Computed values

According to RPBE//r2SCAN+rVV10, the etch step (*Si)2(*SiH)SiH + Cl2(g) → (*Si)2SiHCl + *SiHCl (Cl2 breaking the Si-Si dimer bond) on Si(100)-(2×1), with one H on each dimer atom (1.18 nm² cell) (remark: not checked against measurements) has an adsorption energy of the unreacted molecule (negative = exothermic) of 0.15 eV and an energy of the product relative to the separated reactants of -2.61 eV. At the HSE06 on r2SCAN+rVV10 geometries level, P42/nmc-phase Hf0.5Zr0.5O2 whose cation sites are 3.12% Sr and whose O sites are 1.56% vacant, the vacancies compensating the dopant (stress-free, one quasi-random Zr16Hf15SrO63 cell) (remark: not checked against measurements; the tetragonal cell is distorted, and is tetragonal only on average) shows an energy of the highest filled state with respect to the polar Pca2_1 phase's, with the anions as the alignment reference of -0.02 eV and a conduction band minimum relative to that of the polar Pca21 phase (aligned at the anions) of 0.46 eV. At the r2SCAN+rVV10 level, an unsupported (100) nanosheet of 4 cation layers taken from cubic rock-salt AlN (Fm-3m) (bare) (remark: not checked against measurements) shows a surface stress along the 2.85 Å cell edge (tensile positive) of 6.17 N/m, a surface stress f⊥ (perpendicular to the 2.85 Å cell edge, positive for tension) of 6.16 N/m and a magnitude of the shear component of the surface stress along the 2.85 Å axis of 0.00 N/m. According to r2SCAN, Sb solute atom at an Re lattice site near the I2 SF on (0001) of hexagonal Re in P63/mmc has a QTAIM charge of Sb in the site adjacent to the fault plane of 0.10 e, a nearest-neighbour distance of Sb at the site closest to the fault plane of 2.856 Å, a Q_Bader(Sb), far from the fault of 0.06 e, a Sb nearest-neighbour distance far from the fault plane of 2.812 Å and a ΔV_rel at a site remote from the fault plane of 4.8 Å³. According to ωB97M-V//ωB97X-D3(BJ), the splitting of PbO(g) into atomic lead and atomic oxygen (remark: not checked against measurements; an atom's spin-orbit lowering may be too small) has a BDE(0 K) of 3.87 eV. At the PW6B95-D3(BJ)//ωB97X-D3(BJ) level, the gas-phase reaction Hf(CH3)2Cp2 + cyclo[CH2SiH2CH2SiH2] → Hf(CH2SiH2CH2SiH2CH3)(CH3)Cp2 (second reactant: a molecular model of a carbosilane ring of two Si; surface modeled: a low-k organosilicate) (remark: not checked against measurements; another of the model's groups binds in the highest saddle, which may lie too low) shows a Δ‡H at 298 K (singlet PES, referenced to separated reactants) of 126.4 kJ/mol. According to rev-vdW-DF2, CH3CH(CH3)NCHCH3_ads → CH3CH(CH3)NCCH3_ads + H_ads on aluminum-terminated theta-phase CuAl2(001) has a C–H distance in the transition state, breaking bond of 1.74 Å, a TS imaginary mode frequency with a frozen slab (absolute value) of 510 cm-1, a net atomic Bader charges summed over the adsorbate in the transition state of -1.61 e and a ZPE correction to Ea,fwd of -0.15 eV. At the LC-ωPBE-D3(BJ)/SMD//B3LYP-D4 level, Si nitride Si-N bond cleavage by HF + H3O⁺ (Si(OH)2F-NHSiH3 cluster, water as solvent) (3 further explicit waters, etchant at 1 mol/L, its parts already together, associative path) (remark: this method missed its lab check; ωB97M-V's Si-N barriers are far below those from measured etch rates) shows a Gibbs energy of activation at 25 °C taken as the largest increase from the reactants or any preceding minimum of 41.4 kJ/mol and a log10 of the per-bond transition state theory rate in s⁻¹ at 25 °C with 1 M preformed etchant complex of 5.5. According to DLPNO-CCSD(T)/CBS//B3LYP-D4 plus ωB97M-V/SMD solvation, the aqueous reaction SiF3(CH3) + H3PO4 → CH4 + SiF3(OP(O)(OH)2) (undissociated molecules at 1 mol/L in pure water, no explicit solvent) (remark: checked against only a few measurements) has a Gibbs free energy of reaction at 25 °C of -62.4 kJ/mol. At the transition-state theory on rev-vdW-DF2//r2SCAN+rVV10 level, the reaction MoF6 → MoF6* (between the inhibitors) at a full inhibitor layer of butanal (bound by butanal → C4H7O* + ½ H2; 5.6 per nm²) on bare TiN(100) (1.78 nm² cell, gas at 10 Pa) (remark: not checked against measurements; from a constrained structure, not a true saddle; the adsorbed precursor is ionized, so this holds only at about one per cell; the top may be a constrained point on the way into the layer; with estimated vibrations) shows an Ea(from adsorbed state, 400 °C) in the Arrhenius rate law of 0.85 eV and a log10 k_fwd (k_fwd in s⁻¹, adsorbed reactant) at 400 °C of 5.8. According to r2SCAN, the Al–Al solute pair (both atoms on Rh lattice sites) in cubic Rh in Fm-3m (108-site supercell, 3.80 Å apart, on lattice sites 3.81 Å apart, sharing 4 host neighbours) (remark: this method missed its lab check on indium's pairs in Cu and Ag) has an Eb (positive if bound) of -0.104 eV. At the r2SCAN level, an O atom (bonded to 2 Ga and 1 Zn at 1.83 to 1.99 Å) (the lower in coupling of 2 such) in a-Ga-Zn-O (cation ratio Ga:Zn = 5:1) (defect-free, quenched sample 2) (remark: such values missed their lab check; a learned potential made the glass) shows a ¹⁷O QCC (C_Q) of 4.31 MHz and an electric-field-gradient (EFG) asymmetry η of 0.82. At the PBEsol level, the band of the O-H stretch of hydrogen-bonded OH bonded to Ge (one mode per cell) at the reacting site after the step O-H* + Hf(NEtMe)4 → O-Hf(NEtMe)3* + HNEtMe on Ge(100)-(2×1) with coadsorbed OH and H (one pair per dimer, all OH along one edge of the dimer row) (1.3 nm² cell) (remark: not checked against measurements; the product may have lower forms; rough, from few k-points) shows an IR intensity per cell summed over both in-plane directions of 960 km/mol. At the HSE06 level, La_i migration in sinoite (Si2N2O) (path: the lowest for long-range travel along one line, charge +3) (remark: not checked against measurements) shows a ΔP_min, lowest principal value of the transition-state elastic dipole tensor less the orientational average of the ground-state one (P > 0 for expansion) of -9.3 eV, a middle eigenvalue of ΔP = P_saddle − ⟨P_ground state⟩, with ⟨ ⟩ the average over orientations (positive for lattice expansion) of -0.7 eV and a maximum eigenvalue of the elastic dipole difference P_saddle − ⟨Pgs⟩, with ⟨ ⟩ the average over orientations (positive = expansive) of 10.4 eV. At the r2SCAN+rVV10 level, a tetragonal P4mm BaTiO3(001) ferroelectric capacitor with Ir(001) electrodes under short-circuit boundary conditions (17 cation planes thick, ending in BaO, fcc Ir strained to fit the film, abrupt single-domain model) (remark: the same calculation in HSE06 missed its lab check; carriers spilled into the film in r2SCAN+rVV10, so barriers and fields reflect a pinned band edge, not the interface) shows an electron Schottky barrier height with polarization pointing away from the interface of -0.29 eV, a Schottky barrier for electrons ΦBn (P toward the contact) of 0.80 eV, a hole Schottky barrier height with polarization pointing away from the interface of 2.53 eV and a hole barrier Φh at the interface with positive bound polarization charge of 1.44 eV. At the r2SCAN+rVV10 level, the band of the skeletal bend at CH bonded to two C and Hf (mixed with the skeletal bend at Hf bonded to six C and four O; bend of CH bonded to two C and Hf; the higher in wavenumber of 2 such; one mode per cell) at the reacting site after the step O-H* + Hf(MeCp)2Me(OMe) → O-Hf(MeCp)2(OMe)* + CH4 on hydroxylated α-Al2O3(0001), with 15.3 bridging OH per nm² (1.4 nm² cell) (remark: the product may have lower forms) shows a contribution of the assigned motion to the band of 54 %. According to rev-vdW-DF2, the I_Pt defect 4.6 Å below the Pt(111) surface has a vertical position of I above the clean surface's outermost atoms of -4.39 Å, a deviation of the iodine atom from the regular lattice position of 0.19 Å, a d_min(I–Pt) of 2.77 Å, a Bader effective charge of I of 0.69 e and a maximum host-atom displacement Δr_max of 0.16 Å. At the r2SCAN level, Re-doped Σ3 (112)[1-10] symmetric tilt grain boundary in bcc W (most stable site, one solute atom per 0.74 nm²) shows a distance from the Re solute to the nearest W atom of 2.69 Å, a Bader charge of the rhenium solute of -0.70 e and a Voronoi volume of the Re solute of 16.0 Å³. At the LAK on r2SCAN geometries level, an In atom (bonded to 5 O; to 6 O without the defect; 3.19 Å from the defect) at an O vacancy (charge 0; the missing O was bonded to 3 In and 1 Zn; nearest metals In at 1.2 Å, Zn at 2.1 Å, In at 2.3 Å, In at 3.1 Å and In at 3.2 Å) in a-In-Zn-O (cation ratio In:Zn = 1:2) (remark: such values missed their lab check, which had only other elements; a learned potential made the glass; the structure isn't a minimum in HSE06) shows a QCC C_Q for In-115 of 246 MHz. At the HSE06 level, Fe substituting for Mg (Fe_Mg) in tetragonal MgF2 (remark: this method missed its lab check on levels) shows a 0–0 transition energy for electron capture starting from charge state +1 of 5.18 eV, a relaxation energy for electron capture in charge state +1 of 1.78 eV, an average phonon energy for electron capture in charge state +1 of 67 meV, a lower bound on the HR factor for electron capture at charge +1 of 26.6, a classical nonradiative multiphonon (NMP) barrier for electron capture in charge state +1 of 1.63 eV and a peak photon energy emitted if electron capture by the +1 charge state is radiative of 3.41 eV. According to HSE06, a W interstitial defect (W_i) in zinc-blende AlSb (with the pure elements as reservoirs) (remark: a lower state may be missing; a hybrid suits this metal reservoir poorly; not checked against measurements) has an E_form (EF at midgap) of 4.07 eV, an equilibrium charge state for a mid-gap Fermi level of 0.00 e, a formation energy E_f of the defect with charge +2 for a Fermi level at the top of the valence band of 3.32 eV, a formation energy E_f of the defect with charge +1 for a Fermi level at the top of the valence band of 3.47 eV and a formation energy E_f of the defect with charge 0 for a Fermi level at the top of the valence band of 4.07 eV. At the r2SCAN+rVV10 level, CF4 adsorbed on bare Si0.5Ge0.5(100), with buckled dimers (p(2×2)) (coverage 0.82 per nm², intact) (remark: one random arrangement of the alloy) shows a Bader net charge on the adsorbed molecule or its fragments of -0.04 e and an adsorption-induced vacuum level shift of -0.07 eV. According to r2SCAN, ZnO in P63mc (wurtzite structure, in shear on (0001) along [2-1-10], other stresses relaxed) (remark: this method missed its lab check) has an ideal shear strength τ_max (first peak of true stress vs. strain) of 7.05 GPa and a theoretical shear strength normalised by the shear modulus of 0.180. At the r2SCAN+rVV10 level, 5L WS2 (AbA BcB AbA BaB AcA) (sites lettered from the bottom, anions in capitals) (remark: not checked against measurements) shows a vacuum-aligned VBM at Γ (upper-side vacuum) of -5.359 eV, a layer 1 contribution to the VBM (layers counted from the bottom) of 8 %, a layer 2 contribution to the VBM (layers counted from the bottom) of 34 %, a layer 3 contribution to the VBM (layers counted from the bottom) of 34 %, a layer 4 contribution to the VBM (layers counted from the bottom) of 20 % and a layer 5 contribution to the VBM (layers counted from the bottom) of 5 %. At the PBEsol level, Al:HfO2 in the non-polar Pbcn phase, with Al on 12.5% of cation sites and compensating V_O on 3.12% of O sites (stress-free, one quasi-random Hf28Al4O62 cell) (remark: not checked against measurements) shows a theoretical band-gap energy (counting any defect levels) of 4.04 eV. At the PBEsol + transition-state theory with r2SCAN vibrations level, cubic Zr3Al in Pm-3m (stoichiometric crystal) (remark: the same calculation in r2SCAN missed its lab check on diffusion in compounds; leaves out a mechanism that could be faster; a lower path may exist) shows a local Arrhenius slope at 300 °C, as an activation energy, of the net-transport (not tracer) diffusivity of Zr of 3.19 eV, a log10 of the mass-transport (non-tracer) diffusion coefficient of Zr in cm²/s at 100 °C of -43.6, a log10 of the mass-transport (non-tracer) diffusion coefficient of Zr in cm²/s at 300 °C of -28.6 and a log10 of the mass-transport (non-tracer) diffusion coefficient of Zr in cm²/s at 400 °C of -24.4. According to HSE06-D3(BJ)//r2SCAN+rVV10, the reaction O-[C3H9Si]* + AlCl3 → O-AlCl2* + [C3H9Si]Cl at a full inhibitor layer of (dimethylamino)trimethylsilane (bound by SiMe3(NMe2) + H* → SiC3H9* + C2H7N; 2.8 per nm²), less one molecule per cell, on a-SiO2 slab with 4.1 surface OH per nm² (1.45 nm² cell) (remark: not checked against measurements; one patch of a glass that a learned potential made; the slab has a lower form) has a transition-state energy relative to the separated reactants of 0.10 eV, a reaction barrier from the adsorbed state of 1.64 eV, a ΔEr for forming the adsorbed products from the non-interacting reactants of -0.63 eV and a reaction energy between isolated reactants and isolated products of -0.56 eV. According to r2SCAN, the C54 TiSi2 (101) twin boundary with interstitial hydrogen (1.24 solute atoms per nm², with a the shortest axis and c the longest) (remark: not checked against measurements; the solute's site lies off the boundary plane) has an E_seg (best site, relative to the matching site in bulk TiSi2, negative if bound) of 0.10 eV. At the a collision-limit estimate on ωB97M-V//PBE0-D3(BJ) level, the gas-phase reaction Rh(OAc)3 → Rh(OAc)2 + OAc (remark: not checked against measurements) shows a log10 of the upper limit to the high-pressure-limit rate constant (s⁻¹) at 200 °C of -12.5, a log10 of the upper limit to the high-pressure-limit rate constant (s⁻¹) at 300 °C of -6.8 and a log10 of the upper limit to the high-pressure-limit rate constant (s⁻¹) at 400 °C of -2.8. According to CCSD(T)//ωB97X-D3(BJ), the gas-phase dissociative ionization e⁻ + PH(iPr) → P(iPr) + H⁺ + 2 e⁻ (remark: not checked against measurements) has a thermochemical onset at 0 K of 16.80 eV. According to r2SCAN, wurtzite AlN with Ga on 8.33% of the cation sites and Lu on 8.33% of the cation sites (stress-free, one quasi-random Al40Ga4Lu4N48 cell, single domain) (remark: not checked against measurements) has a piezoelectric stress coefficient e33 of 1.50 C/m2, a piezoelectric stress coefficient e31 of -0.57 C/m2, a piezoelectric stress coefficient e15 of -0.31 C/m2 and a thin-film piezoelectric stress constant e31,f (clamped) of -1.06 C/m2. At the HSE06 on r2SCAN+rVV10 geometries level, the polar Pca2₁ phase of HfO2 with 3.12 cat.% Sr and compensating vacancies on 1.56% of O sites ((001) film at -2% biaxial strain, one quasi-random Hf31SrO63 cell, uniform polarization reversal with the polar and spacer layers swapping roles) shows a theoretical band-gap energy (at the transition state) of 5.59 eV.